Calculated properties

| formula | symmetry | method | result |
|---|---|---|---|
| orthorhombic La2Cu3 | #64 | DFT (r2SCAN) | imaginary dielectric function ε2 (interband only) at 3 eV 9.5; imaginary dielectric function ε2 (interband only) at 5 eV 6.7 |
| tetragonal SrZn2GeSi | #107 | DFT (r2SCAN) | imaginary dielectric function ε2 (interband only) at 3 eV 22; imaginary dielectric function ε2 (interband only) at 5 eV 7.8 |
| tetragonal Zr2BiSb2 | #127 | DFT (r2SCAN) | imaginary dielectric function ε2 (interband only) at 3 eV 18; imaginary dielectric function ε2 (interband only) at 5 eV 11 |
| orthorhombic NiPd3As2 | #72 | DFT (r2SCAN) | imaginary dielectric function ε2 (interband only) at 3 eV 13; imaginary dielectric function ε2 (interband only) at 5 eV 6.1 |
| trigonal SrAl(PO4)2 | #164 | DFT (r2SCAN) | imaginary dielectric function ε2 (interband only) at 0.5 eV 7.4; imaginary dielectric function ε2 (interband only) at 0.75 eV 2.3; imaginary dielectric function ε2 (interband only) at 1 eV 1.2; imaginary dielectric function ε2 (interband only) at 1.25 eV 0.23; imaginary dielectric function ε2 (interband only) at 1.5 eV 0.22; imaginary dielectric function ε2 (interband only) at 2 eV 0.63 |
| MnCo5 | Cmmm | DFT (r2SCAN) | imaginary dielectric function ε2 (interband only) at 3 eV 17; imaginary dielectric function ε2 (interband only) at 5 eV 5.4 |
| tetragonal Li2Mg3Au2Cd | #115 | DFT (r2SCAN) | imaginary dielectric function ε2 (interband only) at 3 eV 9.9; imaginary dielectric function ε2 (interband only) at 5 eV 3.8 |
| orthorhombic YbNiGe | #62 | DFT (r2SCAN) | imaginary dielectric function ε2 (interband only) at 3 eV 8.9; imaginary dielectric function ε2 (interband only) at 5 eV 7.9 |
| hexagonal Hf2Fe3Si | #194 | DFT (r2SCAN) | imaginary dielectric function ε2 (interband only) at 3 eV 17; imaginary dielectric function ε2 (interband only) at 5 eV 7.8 |
| Nb2WCr | P4/mmm | DFT (r2SCAN) | imaginary dielectric function ε2 (interband only) at 3 eV 21; imaginary dielectric function ε2 (interband only) at 5 eV 19 |
| rhombohedral Sc3ZnN | #167 | DFT (r2SCAN) | imaginary dielectric function ε2 (interband only) at 0.5 eV 25; imaginary dielectric function ε2 (interband only) at 0.75 eV 20; imaginary dielectric function ε2 (interband only) at 1 eV 22; imaginary dielectric function ε2 (interband only) at 1.25 eV 20; imaginary dielectric function ε2 (interband only) at 1.5 eV 21; imaginary dielectric function ε2 (interband only) at 2 eV 16 |
| triclinic Mg4Ga2Sn3 | #2 | DFT (r2SCAN) | imaginary dielectric function ε2 (interband only) at 3 eV 11; imaginary dielectric function ε2 (interband only) at 5 eV 3.2 |